Simulation summary

MACE-MPA-0 (machine-learned potential) predicts that Al4PtCuTi2 (space group P4/mmm, tetragonal) has a TiCuAl2–TiPtAl2 mixing energy (P4/mmm endmembers as reference) of -31.90 meV atom⁻¹.